Calculated properties

Calculations on a 5-atom Rh cluster on Si(111), with one CH3 on each top Si atom (lowest form found, unreacted with the surface) with rev-vdW-DF2 (remark: the same calculation in r2SCAN+rVV10 missed its lab check; may include a change of the surface itself; rests on an intact structure that is metastable against reacting with the surface) yield an energy to split into adsorbed clusters of 3 and 2 atoms of 3.67 eV.
Calculations on a 5-atom Ni cluster on bare β-Mo2N(001) (lowest form found, unreacted with the surface) with RPBE (remark: the same calculation in r2SCAN+rVV10 missed its lab check; rests on an intact structure that is metastable against reacting with the surface; the flat form isn't level) yield an energy to split into adsorbed clusters of 3 and 2 atoms of 0.59 eV.